Calculated properties

Cd3Hg3Se2Te3S (Cm)
functional: PET-OMAD-S (machine-learned potential)
bulk modulus: 46 GPa

Na2ZnSiS2Se2 (Fmm2)
functional: PET-OMAD-S (machine-learned potential)
energy of formation: -0.80 eV per atom

Na2CdI4 (Cmmm)
functional: r2SCAN+D4
hole mass (harmonic mean over directions): 1.074 m_e

Sc3GaAl2N6 (P3m1)
functional: r2SCAN+SOC
remark: doubtful
hole mass (harmonic mean over directions): 0.868 m_e